Computed values

RPBE gives rhombohedral MgInAlO4 (space group R3m, rhombohedral) (pressurized to 1.5 GPa) a reciprocal of the direction-averaged inverse hole effective mass of 2.586 mₑ.

DFT (PBEsol) predicts that Mg2CdZn3Te6 (space group P3m1) has a reciprocal of the direction-averaged inverse hole effective mass of 0.301 mₑ.